Computed values

Q: What does PBEsol give for a Sn substitutional on In (next to 4 Sb) in trigonal In$_3$PSb$_2$ (P3m1) (1 in 12)?
A: The DOS within ~0.4 eV of E$_F$ is 0.128 states/eV per atom.

Task: estimate the AM05 result for a Bi substitutional on Re in cubic ReBaO$_3$ (Pm-3m) (25% Bi) (remark: doubtful).
Answer: DOS within ~0.4 eV of E$_F$ 0.453 states/eV per atom

Task: estimate the GFN1-xTB (tight binding) result for a neutral W-on-Mo antisite defect (site 2 of 2) in orthorhombic Mo$_2$WTaSe$_8$ (Pmm2) (24-atom cell).
Answer: DOS within ~0.4 eV of E$_F$ 0.302 states/eV per atom

Q: What does PBEsol give for a neutral I vacancy in La2Al2I (P63/mmc) (40-atom cell)?
A: The DOS within ~0.4 eV of E$_F$ is 0.561 states/eV per atom.

Q: What does PBEsol give for a Si substitutional on Ga in rhombohedral AlGa (R-3m) (1 in 16) (remark: doubtful)?
A: The DOS within ~0.4 eV of E$_F$ is 0.388 states/eV per atom.

Q: What does PBE give for Ba2Sr2BiSb (Imm2)?
A: The DOS within ~0.4 eV of E$_F$ is 0.492 states/eV per atom.

Task: estimate the WC result for orthorhombic AuPt$_3$ (Cmmm).
Answer: DOS within ~0.4 eV of E$_F$ 1.076 states/eV per atom

Q: What does PBE give for an As substitutional on P (next to 3 Fe and 6 Ni) in hexagonal NiFeP (P-62m) (16.7% As)?
A: The DOS within ~0.4 eV of E$_F$ is 0.638 states/eV per atom, the spin polarization ratio near the Fermi energy is -48.60 %, the net spin magnetization integrated over the cell is 7.39 μ_B and the largest local spin magnetic moment μ$_{spin}$ is 1.366 μ_B.

Task: estimate the PBE result for monoclinic CdZnAg$_8$Mg$_2$Li$_4$ (P2/m).
Answer: DOS within ~0.4 eV of E$_F$ 0.310 states/eV per atom and mixing energy relative to Li$_2$MgAg$_4$Cd and Li$_2$MgAg$_4$Zn in the R-3m structure -0.165 meV/atom

Task: estimate the r2SCAN result for orthorhombic MoWC (P2$_1$2$_1$2).
Answer: DOS within ~0.4 eV of E$_F$ 0.498 states/eV per atom

Task: estimate the LDA result for a P substitutional on Te (next to 3 Sc) in rhombohedral ScGeSbTe$_4$ (R3m) (1 in 16).
Answer: DOS within ~0.4 eV of E$_F$ 0.128 states/eV per atom

Task: estimate the PBE result for monoclinic Ti$_5$TlSe$_8$ (C2/m).
Answer: DOS within ~0.4 eV of E$_F$ 0.720 states/eV per atom

Q: What does r2SCAN give for hexagonal W$_2$TaC$_3$ (P-6m2)?
A: The DOS within ~0.4 eV of E$_F$ is 0.352 states/eV per atom.

Q: What does revPBE give for a Ge substitutional on In (next to 1 Bi and 3 Sb) in trigonal In$_3$SbBi$_2$ (P3m1) (16.7% Ge)?
A: The DOS within ~0.4 eV of E$_F$ is 0.199 states/eV per atom.

Q: What does r2SCAN give for a neutral Pt vacancy defect (next to 6 In and 3 Y) in trigonal InPtY (P31m) (27-atom cell)?
A: The DOS within ~0.4 eV of E$_F$ is 0.539 states/eV per atom.

Q: What does MS2 give for a Cd substitutional on Al (next to 2 Cu and 5 Pt) in rhombohedral Al$_4$CuPt$_3$ (R3) (25% Cd) (remark: doubtful: the average over energy may be far from the value at the Fermi level itself, and can even change the other way)?
A: The DOS within ~0.4 eV of E$_F$ is 0.223 states/eV per atom.

Q: What does PBEsol give for Fe substituting for Co in CoB (Pnma) (1 in 16) (remark: doubtful)?
A: The DOS within ~0.4 eV of E$_F$ is 0.376 states/eV per atom.

Q: What does r2SCAN give for monoclinic NbTa$_4$HfN$_6$ (Cm)?
A: The DOS within ~0.4 eV of E$_F$ is 0.314 states/eV per atom.

Q: What does r2SCAN+SOC give for a Bi substitutional on Nb in hexagonal WNbO$_4$ (P-6m2) (1 in 4)?
A: The DOS within ~0.4 eV of E$_F$ is 0.068 states/eV per atom.

Q: What does revPBE give for VMoCo3Ni (C2)?
A: The DOS within ~0.4 eV of E$_F$ is 1.270 states/eV per atom, the spin polarization ratio near the Fermi energy is -35.71 % and the largest local spin magnetic moment μ$_{spin}$ is 0.962 μ_B.

Q: What does r2SCAN give for a neutral Ag-on-Zr antisite defect in rhombohedral AgZr (R-3m) (32-atom cell)?
A: The DOS within ~0.4 eV of E$_F$ is 0.836 states/eV per atom.

Task: estimate the r2SCAN+D3(BJ) result for trigonal WTaS$_4$ (P-3m1).
Answer: DOS within ~0.4 eV of E$_F$ 0.316 states/eV per atom

Q: What does PBEsol give for a neutral Si vacancy defect (site 4 of 7) in monoclinic PdPt$_7$GeSi$_7$ (Pm) (32-atom cell)?
A: The DOS within ~0.4 eV of E$_F$ is 0.240 states/eV per atom.

Task: estimate the r2SCAN result for Ni substituting for Pt in orthorhombic PtSi (Pnma) (1 in 16).
Answer: DOS within ~0.4 eV of E$_F$ 0.237 states/eV per atom